With EAM (force field), we obtain for hexagonal CoAg (space group P6̄m2) (-1.2% uniaxial strain along [11-20]) a strain energy Es of 0.952 meV per atom and a uniaxial stress (+ tensile, − compressive) of -1.810 GPa.

Calculations on rutile tin(IV) oxide (space group P4₂/mnm) (+1.2% biaxial strain in the (110) plane) with PBE (remark: doubtful: it includes the strain energy of another functional's geometry) yield a strain energy Es of -3.616 meV per atom.

With PBE, we obtain for tetragonal tungstia (space group P4/nmm) (+3% shear strain between [001] and [110]) a strain energy Es of 2.289 meV per atom and a stress in shear of 1.705 GPa.

With PET-OMat-S (machine-learned potential), we obtain for L12 AgPt₃ (space group Pm3̄m) (-4.5% uniaxial strain along [001]) a strain energy Es of 8.810 meV per atom and a uniaxial stress (+ tensile, − compressive) of -3.672 GPa.

Calculations on B20 osmium monosilicide (-1% biaxial strain in the (111) plane) with r2SCAN yield a strain energy Es of 4.325 meV per atom and an average in-plane stress (tensile positive) of -5.178 GPa.

Calculations on monoclinic Pd₂Ag₇Cu₃Sn₄ (space group Pm) (-1.2% uniaxial strain along [001]) with PET-OMat-S (machine-learned potential) yield a strain energy Es of 0.416 meV per atom and a uniaxial stress (+ tensile, − compressive) of -0.624 GPa.

With PET-OMat-S (machine-learned potential), we obtain for monoclinic GeSn₂N₄ (space group P2₁/m) (+3% uniaxial strain along [001]) a strain energy Es of 5.455 meV per atom and a uniaxial stress (+ tensile, − compressive) of 3.842 GPa.

With GFN1-xTB (tight binding), we obtain for tetragonal GeSi₄C₅ (space group I4̄m2) (+2.4% uniaxial strain along [110], other dimensions held) a strain energy Es of 6.432 meV per atom and a uniaxial stress (+ tensile, − compressive) of 7.423 GPa.

With PET-OMat-S (machine-learned potential), we obtain for monoclinic HfNbV₂O₈ (space group C2/m) (-1.2% biaxial strain in the (100) plane) a strain energy Es of 2.733 meV per atom and an average in-plane stress (tensile positive) of -3.254 GPa.

Calculations on MnWO4 (space group P2/c) (+1.5% biaxial strain in the (100) plane) with SevenNet-0 (machine-learned potential) yield a strain energy Es of 2.937 meV per atom and an average in-plane stress (tensile positive) of 2.551 GPa.

With MACE-MPA-0 (machine-learned potential), we obtain for La2Ti2O7 (space group Cmc21) (+1.2% shear strain between [010] and [100]) a strain energy Es of 0.371 meV per atom and a stress in shear of 0.761 GPa.

With PBEsol, we obtain for rhombohedral ScInGa₂O₆ (space group R3) (+2.25% biaxial strain in the (0001) plane) a strain energy Es of 12.43 meV per atom and an average in-plane stress (tensile positive) of 8.303 GPa.

Calculations on 8H-carborundum (space group P6₃mc) (-1% biaxial strain in the (0001) plane) with PET-OMAD-S (machine-learned potential) yield a strain energy Es of 3.747 meV per atom and an average in-plane stress (tensile positive) of -5.901 GPa.

Calculations on rhombohedral MgZnO₂ (space group R3̄m) (-0.75% uniaxial strain along [0001]) with r2SCAN yield a strain energy Es of 0.530 meV per atom and a uniaxial stress (+ tensile, − compressive) of -2.304 GPa.

Calculations on Sr2SeSO2 (space group Cc) (+2% biaxial strain in the (001) plane) with PET-MAD-S 1.6+D3(BJ) (machine-learned potential) yield a strain energy Es of 6.408 meV per atom and an average in-plane stress (tensile positive) of 2.310 GPa.

Calculations on orthorhombic HfNb₃N₄ (space group Pmm2) (+1.5% biaxial strain in the (010) plane) with PET-MAD-S 1.6 (machine-learned potential) yield a strain energy Es of 8.836 meV per atom and an average in-plane stress (tensile positive) of 8.623 GPa.

With PBE, we obtain for CuAu-I-type Ga₂SbAs (+2.25% biaxial strain in the (100) plane) (remark: doubtful: it includes the strain energy of another functional's geometry) a strain energy Es of -3.070 meV per atom.

Calculations on vacancy-ordered double perovskite cesium hexachlorotellurate(IV) (-2% biaxial strain in the (001) plane) with CHGNet 0.3.0 (machine-learned potential) yield a strain energy Es of 1.013 meV per atom and an average in-plane stress (tensile positive) of -0.242 GPa.

Calculations on trigonal Al₃PAs₂ (space group P3m1) (-0.5% biaxial strain in the (0001) plane) with PBEsol yield a strain energy Es of 0.617 meV per atom and an average in-plane stress (tensile positive) of -0.849 GPa.

With PBE, we obtain for Al (space group Fm-3m) (-3.6% biaxial strain in the (110) plane) (remark: doubtful) a strain energy Es of 14.31 meV per atom.

With LAK, we obtain for TiSiO4 (space group F-43m) (-1.5% biaxial strain in the (001) plane) a strain energy Es of 2.903 meV per atom and an average in-plane stress (tensile positive) of -1.356 GPa.

Calculations on alpha-gallium sesquioxide (+1.2% uniaxial strain along [0001]) with GFN1-xTB (tight binding) yield a strain energy Es of 0.830 meV per atom and a uniaxial stress (+ tensile, − compressive) of 2.135 GPa.

Calculations on trigonal HgZnTe₂ (space group P3m1) (+1.5% uniaxial strain along [0001], other dimensions held) with LDA yield a strain energy Es of 1.607 meV per atom and a uniaxial stress (+ tensile, − compressive) of 1.367 GPa.

With PET-OMat-S (machine-learned potential), we obtain for monoclinic Fe₃Ni₂ (space group C2/m) (-2.25% uniaxial strain along [001], other dimensions held) a strain energy Es of 6.355 meV per atom and a uniaxial stress (+ tensile, − compressive) of -8.312 GPa.